Calculated properties

At the r²SCAN level, orthorhombic NdMnB4 (No. 55) shows a shear modulus of 168 GPa, a Young's modulus of 379 GPa, a Poisson ratio of 0.13, a density of 6.40 g/cm³, a hydrostatic bulk modulus of 167 GPa and a universal anisotropy index of 0.17.
According to r²SCAN, hexagonal SrPd3AgAu (No. 187) has a shear modulus of 44.9 GPa, a Young's modulus of 118 GPa, a Poisson ratio of 0.32, a density of 10 g/cm³, a hydrostatic bulk modulus of 105 GPa and a universal anisotropy index of 0.16.
According to r2SCAN+rVV10, triclinic C14H12CuN2O8S2 (No. 2) has a shear modulus of 8.7 GPa, a Young's modulus of 22.5 GPa, a Poisson ratio of 0.29, a density of 2.04 g/cm³, a hydrostatic bulk modulus of 15.2 GPa and a universal anisotropy index of 3.0.
At the r2SCAN+rVV10 level, orthorhombic SrSc2Se4 (No. 62) shows a shear modulus of 36.6 GPa, a Young's modulus of 92.6 GPa, a Poisson ratio of 0.26, a density of 4.78 g/cm³, a hydrostatic bulk modulus of 65.2 GPa and a universal anisotropy index of 0.10.
According to r²SCAN, Hf3Ir2Zn (Cmmm) has a shear modulus of 61.0 GPa, a Young's modulus of 165 GPa, a Poisson ratio of 0.35, a density of 15.6 g/cm³, a hydrostatic bulk modulus of 182 GPa and a universal anisotropy index of 0.36.
According to r²SCAN, orthorhombic Ca6Ag5Sb (No. 71) has a shear modulus of 21.8 GPa, a Young's modulus of 55.7 GPa, a Poisson ratio of 0.28, a density of 4.87 g/cm³, a hydrostatic bulk modulus of 41.4 GPa and a universal anisotropy index of 0.06.
According to r²SCAN, orthorhombic Sc2Ni3Pt3 (No. 47) has a shear modulus of 92.2 GPa, a Young's modulus of 238 GPa, a Poisson ratio of 0.29, a density of 12.4 g/cm³, a hydrostatic bulk modulus of 186 GPa and a universal anisotropy index of 0.30.
At the r2SCAN+rVV10 level, trigonal GeAs4Te7 (No. 164) shows a shear modulus of 25.9 GPa, a Young's modulus of 63.1 GPa, a Poisson ratio of 0.22, a density of 6.30 g/cm³, a hydrostatic bulk modulus of 33.4 GPa and a universal anisotropy index of 1.9.
At the r²SCAN level, FeNiGe (P63/mmc) shows a shear modulus of 52.2 GPa, a Young's modulus of 142 GPa, a Poisson ratio of 0.36, a density of 8.54 g/cm³, a hydrostatic bulk modulus of 170 GPa and a universal anisotropy index of 1.1.
At the r²SCAN level, tetragonal Ta3Fe (No. 123) shows a shear modulus of 73.5 GPa, a Young's modulus of 197 GPa, a Poisson ratio of 0.34, a density of 15.3 g/cm³, a hydrostatic bulk modulus of 203 GPa and a universal anisotropy index of 0.13.
At the r2SCAN+rVV10 level, monoclinic FePdTe4 (No. 10) shows a shear modulus of 21.8 GPa, a Young's modulus of 57.0 GPa, a Poisson ratio of 0.31, a density of 7.58 g/cm³, a hydrostatic bulk modulus of 46.5 GPa and a universal anisotropy index of 1.6.
At the r2SCAN+U level, orthorhombic Sr2FeO3 (No. 71) shows a shear modulus of 58.0 GPa, a Young's modulus of 147 GPa, a Poisson ratio of 0.27, a density of 5.15 g/cm³, a hydrostatic bulk modulus of 101 GPa and a universal anisotropy index of 0.42.
At the r2SCAN+rVV10 level, C6H4CaN2O5 (P21/c) shows a shear modulus of 12.3 GPa, a Young's modulus of 32.5 GPa, a Poisson ratio of 0.32, a density of 1.95 g/cm³, a hydrostatic bulk modulus of 24.3 GPa and a universal anisotropy index of 5.9.
At the r²SCAN level, tetragonal Pt6CuIn (No. 123) shows a shear modulus of 59.3 GPa, a Young's modulus of 164 GPa, a Poisson ratio of 0.38, a density of 18.3 g/cm³, a hydrostatic bulk modulus of 230 GPa and a universal anisotropy index of 0.51.
At the r²SCAN level, tetragonal Pd9Al2Sb (No. 123) shows a shear modulus of 53.9 GPa, a Young's modulus of 147 GPa, a Poisson ratio of 0.36, a density of 10.4 g/cm³, a hydrostatic bulk modulus of 175 GPa and a universal anisotropy index of 1.2.
At the r2SCAN+rVV10 level, monoclinic BaIn3Bi4 (No. 12) shows a shear modulus of 8.1 GPa, a Young's modulus of 22.9 GPa, a Poisson ratio of 0.40, a density of 8.39 g/cm³, a hydrostatic bulk modulus of 39.2 GPa and a universal anisotropy index of 1.1.
At the r²SCAN level, tetragonal FePd8 (No. 139) shows a shear modulus of 64.7 GPa, a Young's modulus of 174 GPa, a Poisson ratio of 0.34, a density of 11.4 g/cm³, a hydrostatic bulk modulus of 186 GPa and a universal anisotropy index of 1.1.
According to r²SCAN, orthorhombic NaPd3H2 (No. 65) has a shear modulus of 35.0 GPa, a Young's modulus of 95.1 GPa, a Poisson ratio of 0.36, a density of 8.36 g/cm³, a hydrostatic bulk modulus of 113 GPa and a universal anisotropy index of 2.7.
According to r²SCAN, cubic MgTaRuRh (No. 216) has a shear modulus of 113 GPa, a Young's modulus of 287 GPa, a Poisson ratio of 0.28, a density of 11.3 g/cm³, a hydrostatic bulk modulus of 214 GPa and a universal anisotropy index of 0.02.
According to r²SCAN, hexagonal NbFe6Ge6 (No. 191) has a shear modulus of 91.5 GPa, a Young's modulus of 228 GPa, a Poisson ratio of 0.24, a density of 8.11 g/cm³, a hydrostatic bulk modulus of 148 GPa and a universal anisotropy index of 0.16.
According to r²SCAN, hexagonal Ti2InN (No. 194) has a shear modulus of 94.8 GPa, a Young's modulus of 235 GPa, a Poisson ratio of 0.24, a density of 6.52 g/cm³, a hydrostatic bulk modulus of 150 GPa and a universal anisotropy index of 0.08. In experiments on it, the density is 6.54 g/cm³ (hexagonal, X-ray density).
At the r2SCAN+rVV10 level, orthorhombic CsSmGeSe4 (No. 19) shows a shear modulus of 11.7 GPa, a Young's modulus of 30.0 GPa, a Poisson ratio of 0.29, a density of 5.15 g/cm³, a hydrostatic bulk modulus of 22.8 GPa and a universal anisotropy index of 1.6. As measured, it has a density of 5.134 g/cm³ (orthorhombic, calculated from X-ray cell).
According to r²SCAN, Ti4NbIn3 (I4/mmm) has a shear modulus of 49.1 GPa, a Young's modulus of 129 GPa, a Poisson ratio of 0.32, a density of 7.08 g/cm³, a hydrostatic bulk modulus of 117 GPa and a universal anisotropy index of 2.9.
According to r²SCAN, monoclinic Sc3ZrRu (No. 12) has a shear modulus of 40.8 GPa, a Young's modulus of 104 GPa, a Poisson ratio of 0.28, a density of 5.05 g/cm³, a hydrostatic bulk modulus of 76.0 GPa and a universal anisotropy index of 0.46.